DFT results

r²SCAN+rVV10 run on SrSnN2 in R-3m finished: formation energy = -0.5 eV/atom
r2SCAN run on hexagonal Na3Sb in P63/mmc finished: formation energy = -0.6 eV/atom [lab value: formation enthalpy -200 kJ/mol]
r2SCAN run on SrPo2 in I4/mcm finished: formation energy = -1.1 eV/atom
HSE06 run on In2S3 in Pm finished: formation energy = -0.7 eV/atom [lab value: In2S3 (SOL-A): formation enthalpy -85 kcal/mol (298 K)]
r2SCAN run on Ca2HfTiO6 in R3, non-spin-polarized finished: formation energy = -3.5 eV/atom
r2SCAN run on CaSc2O4 in Pnma finished: formation energy = -3.7 eV/atom
r2SCAN run on RbBa2Nb3O10 in Cmcm finished: formation energy = -3.0 eV/atom
r²SCAN+rVV10 run on Ba3GeBr2 in Immm finished: formation energy = -1.6 eV/atom
r2SCAN run on Kurrol's salt KPO3 finished: formation energy = -2.5 eV/atom [lab value: formation enthalpy -1246 kJ/mol (monoclinic)]
r²SCAN+rVV10 run on CaSnSiS4 in Pnma finished: formation energy = -1.2 eV/atom
r2SCAN run on Na2MgIn4 in R-3m finished: formation energy = -0.1 eV/atom
r²SCAN+rVV10 run on V7CrB8P4 in P-6m2 finished: formation energy = -0.8 eV/atom
r2SCAN run on Al3BS6 in Cm finished: formation energy = -0.9 eV/atom
r²SCAN+rVV10 run on CdBeGeSe4 in I-4 finished: formation energy = -0.6 eV/atom
r²SCAN+rVV10 run on BaSb2Se4 in P21/c finished: formation energy = -0.9 eV/atom
r²SCAN+rVV10 run on Sc3RhO6 in R3 finished: formation energy = -3.1 eV/atom
r²SCAN+rVV10 run on HfSeS2 in P21/m finished: formation energy = -1.3 eV/atom
r2SCAN run on LiPdH in Pmmm finished: formation energy = -0.4 eV/atom
r²SCAN+rVV10 run on Hg3(AsO4)2 in P21/c finished: formation energy = -1.0 eV/atom [lab value: formation enthalpy -1271 kJ/mol (298 K)]
r²SCAN+rVV10 run on BaMg2Se3 in Immm finished: formation energy = -1.8 eV/atom
r2SCAN run on KGa4 in I4/mmm finished: formation energy = -0.2 eV/atom
r2SCAN run on KAu4In6 in P-6m2 finished: formation energy = -0.3 eV/atom
r2SCAN run on Ti2Ta2CuGe in F222 finished: formation energy = -0.3 eV/atom
r2SCAN run on Au5Cd in P3112, non-spin-polarized finished: formation energy = -0.1 eV/atom